Simulation summary

According to r2SCAN+rVV10, bis(1-dimethylamino-2-propoxo)nickel adsorbed on a full inhibitor layer of (dimethylamino)trimethylsilane (bound by SiMe3(NMe2) + H* → SiC3H9* + C2H7N; 0.7 per nm²) on methylated a-SiO2 (SiOCH model) with 2.8 Si-CH3 and 1.4 OH per nm² (cell footprint 1.45 nm²) (remark: one patch of a glass that a learned potential made; the slab may have a lower form) has a shortest distance from the molecule's Ni to the surface's H of 2.52 Å, a height of the precursor's Ni above the undisturbed layer's top heavy atom of 0.2 Å and a net Bader charge of the adsorbed molecule of 0.03 e.